Simulation summary

[PW91] CoZnO2 in R-3m, starting from the R-3m structure (remark: not the ground state): theoretical band gap = 0.00 eV
[PET-MAD-S 1.6 (machine-learned potential)] MoS2, sheet, +1.5% in-plane biaxial strain (remark: without LO-TO splitting): top optical phonon = 427 cm-1